First-principles data

formula	symmetry	method	compression modulus [GPa]
Ti5Cu4B8	Immm	r²SCAN	213
ScMoC2	P63/mmc	r²SCAN	255
InBi3	P-3m1	r2SCAN+rVV10	35
Ca4Mn4Sn3Sb	P4mm	r²SCAN	49
SmBiAl2Mo2O12	P21	r2SCAN+U	163
Pt2TiO6	P42/mnm	r2SCAN+U	256
Co2Si3P	P-4m2	r²SCAN	178
LaAg4Cd7	I-4	r²SCAN	74
HfZrO4	Cmmm	r²SCAN	220
MgGa2SiN4	I-42m	r²SCAN	194
Li2NiIr2Zn	Amm2	r²SCAN	154
MnCoB2	Pmc21	r²SCAN	257